Calculations on the etch step H2O2(g) → H2O (near the surface, with no covalent bond to it) + O (on the site's own Ge and its neighbour Si), with the surface's Ge-Si (the named bond) parted (the first reaction of H2O2 near the Ge-Si dimer bond of (*Si)2(*SiH)GeH) on Si₀.₅Ge₀.₅(100)-(2×1) with its dimer atoms each bearing one H (Si site with initial d(Si–H) = 1.49 Å and d(Si–Ge) = 2.38, 2.39, 2.44 Å, 1.22 nm² supercell) with r²SCAN+rVV10 (remark: one random arrangement of the alloy) yield an O-O interatomic distance at the saddle point, a bond the reaction breaks of 1.71 Å and a lower bound on the barrier's imaginary frequency along the reaction coordinate at the transition state of 373 1/cm.

Calculations on cubic PdSb₂ (palladium diantimonide) in Pa-3, no. 205 (crystal structure from r2SCAN) with r²SCAN + Boltzmann transport with a constant relaxation time (remark: this method missed its lab check on Hall coefficients for a constant mean free path) yield a 295 K ordinary Hall coeff. (low field, − for electrons, + for holes) of 0.197 ×10⁻¹⁰ m³/C.

With transition-state theory on RPBE//r²SCAN+rVV10, we obtain for the etch step (*O)2SiF2 + FNO(g) → (*O)SiF3 + *ONO (FNO breaking the Si-O back bond) on α-quartz SiO2(0001) with 9.7 F per nm² (1.44 nm² cell) (remark: r2SCAN+rVV10 missed its lab check on barriers; a lower path may exist) a decadic logarithm of the barrier-crossing frequency per vacant site in s⁻¹ from the gas at 1 Torr and 25 °C of -22.2, a decadic logarithm of the barrier-crossing frequency per vacant site in s⁻¹ from the gas at 1 Torr and 250 °C of -12.5 and a decadic logarithm of the barrier-crossing frequency per vacant site in s⁻¹ from the gas at 1 Torr and 600 °C of -7.1.

Calculations on hexagonal Ru (elemental ruthenium) in P6₃/mmc, no. 194 (under equibiaxial tensile strain in the (10-10) plane, relaxed along the normal) with RPBE yield an average in-plane true stress at 0.8% biaxial strain of 4.84 GPa, an average in-plane true stress at 2% biaxial strain of 11.4 GPa and an average in-plane true stress at 4% biaxial strain of 20.6 GPa.

Calculations on an In atom (bonded to 5 O; 3.82 Å from the defect) at an O vacancy (charge 0; the missing O was bonded to 1 In, 1 Ga and 2 Zn; nearest metals Ga at 1.5 Å, Zn at 1.5 Å, In at 2.2 Å, Zn at 2.5 Å and Zn at 3.6 Å) in melt-quenched amorphous InGaZnO₄ (quench rate 3 K/ps) with r2SCAN meta-GGA (remark: not checked against measurements; a learned potential made the glass; with the core hole its sign may differ) yield an In 1s BE shift (initial state only) vs. mean In BE of the defect-free film of 0.14 eV and a defect-induced initial-state shift in the In 1s binding energy of the same atom of 0.01 eV.

Calculations on the third intermediate in the aqueous oxidation of the Ge-Ge bond of GeF3-GeH3 (a cluster model of germanium) by HO2⁻ (3 further explicit waters, etchant at 1 mol/L, multistep oxidation; at this point: adduct) with ωB97M-V/SMD//B3LYP-D4 yield a WBI of the Ge–Ge bond to the leaving group of 0.90, an IAO atomic charge at the Ge centre of 1.45 e, an IAO charge on the leaving Ge of 0.25 e and a new-bond Ge–O Wiberg index of 0.72.

With rev-vdW-DF2//r²SCAN+rVV10, we obtain for the reaction TaCl5 → TaCl4* + Cl* at a full inhibitor layer of aniline (bound by aniline → C6H6N* + ½ H2; 2.0 per nm²), less one molecule per cell, on bare W(110) (1.48 nm² cell) (remark: not checked against measurements; the inhibitors move aside, over an unknown barrier) an E_TS relative to the separated reactants of -4.37 eV, a ΔE‡ (from the adsorbed state) of 0.04 eV and a ΔE_rxn (separated reactants → adsorbed products) of -4.38 eV.

Calculations on O-site vacancy in 1:2 In:Ga amorphous oxide (cation atomic ratio) (simulation cell of 180 atoms, sample ID 4) with HISS (remark: a learned potential made the glass; not checked against measurements; corrected for the glass's own relaxation) yield a depth of the thermodynamic transition level ε(+2/0) below the CBM, using the most stable site for each charge of 0.20 eV.

With PBE0-D3(BJ)//ωB97X-D3(BJ), we obtain for the polar dissociation of an isolated SnH₃(NiPr₂) molecule to SnH₂(NiPr₂)⁺ and H⁻ by electron impact (remark: not checked against measurements) a thermochemical threshold at 0 K of 8.63 eV.

Calculations on solid Zr(C5H5)2(Me)Cl (type: molecular crystal, space group: P21/c, Z (primitive): 4, model: ordered (actual crystal disordered)) with r²SCAN-D4//rev-vdW-DF2 (remark: the same calculation in rev-vdW-DF2 missed its lab check on differences between like compounds) yield a static-lattice sublimation energy of 90.2 kJ/mol, a sublimation enthalpy at 298 K, estimated as the static lattice energy magnitude minus 2RT of 85.3 kJ/mol and a static sublimation energy (D4 dispersion term only) of 50.3 kJ/mol.

Calculations on an oxygen vacancy paired with a fluorine-for-oxygen substitution in wurtzite beryllium monoxide in P6₃mc, no. 186 (charge +1, atom: Be with 2 O at 1.60 Å and 1 F at 2.09 Å, 1.4 Å from the defect) with r²SCAN ΔSCF (remark: such values missed their lab check, which had only other elements) yield a Be 1s core-electron binding energy shift (ΔCEBE) relative to the pristine lattice of 0.55 eV, an initial-state Be 1s binding-energy shift with respect to the pristine crystal of 1.26 eV and a screening contribution to the Be 1s binding-energy shift with respect to the pristine crystal of -0.71 eV.

Calculations on a Ga atom (bonded to 4 O; 2.31 Å from the defect) at interstitial H (charge -1; as a hydroxyl; nearest metals Ga at 2.3 Å, In at 2.5 Å, In at 2.8 Å, In at 3.1 Å and In at 3.4 Å) in amorphous In-Ga oxide (In:Ga = 1:1) with HSE06 on r²SCAN geometries (remark: such values missed their lab check; a learned potential made the glass; metals trap two of the electrons, and in HSE06 such forms are almost never as stable as charge +1; includes a lasting rearrangement of the glass) yield a ⁷¹Ga quadrupole coupling constant (C_Q) of 14.0 MHz.

Calculations on Al-substituted rutile TiO₂ (8-f.u. supercell, 2 Al_Ti, 1 oxygen vacancy) (lowest arrangement found, (110) film strained 50% of the way to the lattice of IrO2, space group Cm, the ideal rutile cell's axes a ≤ b, single domain at 0 K and fixed strain) with DFT-LDA (remark: the same calculation in r2SCAN+rVV10 missed its lab check; undoped rutile TiO2 comes out much too soft) yield an average static dielectric constant of 54.7, a total (electronic + ionic) out-of-plane dielectric constant of 35.3, a static dielectric tensor component ε_aa of 34.2, a static dielectric constant along b of 34.2 and an ε_c(0) of 95.7.

Calculations on an adlayer of C2H5 on Al-terminated γ-TiAl(110) (1.37 nm² cell) with RPBE//rev-vdW-DF2 (remark: not checked against measurements; the surface itself rearranges) yield an average formation energy per adsorbed species at 6.6 per square nanometre, relative to CH₄ and H₂ in the gas phase of 2.07 eV.

With rev-vdW-DF2//r²SCAN+rVV10, we obtain for the reaction [C4H9S]* + Mo(C6H6)2 → [C4H9S]Mo(C6H6)* + C6H6 at a full inhibitor layer of butanethiol (bound by BuSH → C4H9S* + ½ H2; 5.6 per nm²), less one molecule per cell, on clean TiN(100) surface (cell footprint 1.78 nm²) (remark: not checked against measurements; a structure isn't fully relaxed; from a constrained structure, not a true saddle; the reference layer relaxed to a lower form) an E_TS relative to the separated reactants of 3.23 eV.

With BEEF-vdW on rescaled rev-vdW-DF2 geometries, we obtain for interstitial H in the subsurface of Al-terminated Al₃Ti(110) (1.4 H/nm², most stable site at depth ≤ 2.15 Å) (remark: the same calculation in rev-vdW-DF2 missed its lab check on pure metals) an incorporation energy of H with μ_H = ½ E(H₂) (gas-phase molecule, negative if exothermic) of 0.31 eV and a relative energy (on-surface hydrogen taken as zero) of 0.32 eV.

With r²SCAN+rVV10, we obtain for Ca-doped tetragonal (P42/nmc) ZrO₂ with Ca on 3.12% of cation sites and compensating vacancies on 1.56% of O sites (on a (001) polar-phase template at -1% epitaxial strain, in its own energetically favored orientation, one Zr₃₁CaO₆₃ quasirandom configuration) (remark: not checked against measurements) a shortest lattice parameter of the pseudocubic cell of 5.014 Å, a b_pc (a_pc ≤ b_pc ≤ c_pc) of 5.107 Å and a longest pseudocubic axis of 5.220 Å.

Calculations on an O atom (of a hydroxyl; neighbours In at 2.22 Å (which has 5 O), In at 2.28 Å (6 O), In at 2.42 Å (5 O); H at 0.973 Å; 0.97 Å from the defect) at interstitial H (charge +1; as a hydroxyl; nearest metals In at 2.6 Å, In at 2.8 Å, In at 2.9 Å, In at 3.0 Å and Ga at 3.1 Å) in amorphous phase of In-Ga-Zn-O with 2:2:1 cation stoichiometry with r²SCAN with half a core hole (remark: such values missed their lab check; a learned potential made the glass) yield an O K-edge XAS onset shift vs. the same atom in the defect-free structure of 2.10 eV and a centre-of-gravity shift of the O K-edge absorption spectrum with respect to the same atom in the defect-free cell of 1.30 eV.

Calculations on the gas-phase dissociative ionization e⁻ + MeCp → C6H6 (SMILES CC1=CC=C[C]1) + H⁺ + 2 e⁻ (parent molecule: methylcyclopentadienyl radical) with CCSD(T)//ωB97X-D3(BJ) (remark: not checked against measurements) yield a thermochemical threshold at 0 K of 18.46 eV.

With r2SCAN meta-GGA, we obtain for oxygen-vacancy–chlorine complex near the interface of an amorphous SiO₂ film on amorphous InGaZnO₄ (at a depth of 1.6 Å in amorphous SiO₂ from interface 1) (remark: one site in one model; includes a wider rearrangement of the stack; not checked against measurements) a passivation reaction energy referenced to Cl₂ molecules, with the Fermi level at mid-gap of amorphous InGaZnO₄ (negative = exothermic) of -1.55 eV and a DFT reaction energy of HCl passivation with 1/2 H₂ by-product, E_F at mid-gap in amorphous InGaZnO₄ (negative values exothermic) of -0.59 eV.

Calculations on a phosphorus-for-silicon substitution in beta-trisilicon tetranitride in P6₃/m, no. 176 (charge -2, spin 1/2, about C1 symmetry, nucleus: Si with 4 N at 1.73 to 1.74 Å, 5.55 Å from the atom with the most spin) with DD-PBE0 on HSE06 geometries (remark: this charge is never the stable one) yield a N↑ − N↓ in the atom's Voronoi cell of 0.001 electrons.

Calculations on the etch step *HfBr3 + HBr(g) → *HfBr3-Br + H (on 1 O) (HBr splitting its H-Br bond; once the site has reacted with 3 HBr) on bare amorphous HfO2 (1.19 nm² cell) with r²SCAN+rVV10 (remark: not checked against measurements; a surface atom is also pulled from its site; one patch of a glass that a learned potential made; other bonds change too; the product isn't quite the equation's) yield a reaction energy from the separated reactants to the product of -1.48 eV.

Calculations on perovskite-structured BaZrO₃ (coherently strained (111) film, biaxial ε_∥ = +2%, R-3c symmetry) with r²SCAN+rVV10 (remark: not checked against measurements) yield an effective CN of Zr atoms of 6, a maximum Zr displacement from the ideal position of 0.00 Å and a maximum O displacement from the ideal position of 0.06 Å.

Calculations on solid C3H9B (SMILES CB(C)C) (molecular crystal, SG C2/c, 4 f.u./primitive cell) with rev-vdW-DF2 (remark: this method missed its lab check on differences between like compounds; the volume may be wrong, to judge by measurements; this functional's sublimation energies depend on the pseudopotentials) yield a static-lattice sublimation energy of 37.2 kJ/mol, a molar enthalpy of sublimation at T = 298 K of 31.9 kJ/mol, a cohesive energy of the crystal relative to unrelaxed molecules of 37.3 kJ/mol and a single-molecule energy change on optimisation in vacuo from the solid-state geometry of -0.1 kJ/mol.